DFT results

Task: estimate the RPA+ on r2SCAN's orbitals result for Ca migration by the interstitial mechanism in SiC (3C, charge +2) (remark: this method missed its lab check).
Answer: migration barrier (in all three dimensions) 1.26 eV

Q: What does HSE give for diffusion of the S_As-V_As complex in zinc-blende BAs [F-43m] (neutral charge state) (remark: In r2SCAN the search met a form with two or more host atoms on other elements' sites, 4.0 eV under the path's top; The program warned of excitonic_instability at the lowest form or on the highest hop, so an electronic state may not be the lowest; At the highest saddle the closed shell isn't the lowest electronic state)?
A: The migration barrier (in all three dimensions) is 6.49 eV.

Q: What does HSE give for O migration by the vacancy mechanism in HfO2 (polar orthorhombic, charge +2) (remark: not checked against measurements)?
A: The migration barrier (one hop, over the second shortest distance, 2.54 Å) is 0.47 eV.

Task: estimate the RPA+ on r2SCAN's orbitals result for Zr migration by the interstitial mechanism in GaN (wurtzite, charge +4) (remark: In r2SCAN a form with the displaced host atom further from the guest, or the host further rearranged, lies up to 0.2 eV below the lowest compact form; this method missed its lab check).
Answer: migration barrier (within the (0 0 1) plane) 1.54 eV

Task: estimate the HSE result for copper interstitial migration in ordered zinc-blende SiGe (1+ charge state) (remark: The lowest form's or the saddle's largest moves, in the smaller cell and then in HSE06, add up to over 0.8 Å, so HSE06's value is less sure).
Answer: migration barrier (in all three dimensions) 0.16 eV

Q: What does HSE give for zinc interstitial migration in β-Ga2O3 [C2/m] (2+ charge state)?
A: The migration barrier (along [0 1 0]) is 0.66 eV.

Q: What does r²SCAN give for lithium interstitial migration in ordered ferroelectric HfZrO4 [Pc] (1+ charge state)?
A: The migration barrier (along [1 0 0]) is 1.18 eV, the upper bound on the migration barrier (within the (0 1 0) plane) is 1.74 eV and the upper bound on the migration barrier (in all three dimensions) is 2.99 eV.

Task: estimate the HSE result for diffusion of the Sn_Al-V_Al complex in θ-Al2O3 [C2/m] (2- charge state) (remark: The r2SCAN search in the smaller supercell gave a path whose top lies 0.3 eV above this path's highest saddle in that same cell).
Answer: migration barrier (along [0 1 0]) 2.69 eV

Q: What does HSE give for chlorine interstitial migration in hexagonal BN (1- charge state) (remark: this method missed its lab check)?
A: The migration barrier (within the (0 0 1) plane) is 0.27 eV.

Task: estimate the CCSD(T) embedded in RPA+ result for He migration by the interstitial mechanism in GeO2 (α-quartz, charge 0) (remark: this method missed its lab check).
Answer: migration barrier (along [0 0 1]) 0.16 eV

Q: What does r²SCAN give for Cu migration by the interstitial mechanism in Y2O3 (bixbyite, charge +1) (remark: The test that the top is a first-order saddle didn't settle; this method missed its lab check)?
A: The migration barrier (in all three dimensions) is 0.83 eV.

Task: estimate the r²SCAN result for vacancy-mediated titanium self-diffusion in rutile TiO2 (4- charge state) (remark: not checked against measurements).
Answer: migration barrier (one hop, over the shortest distance, 2.95 Å) 1.69 eV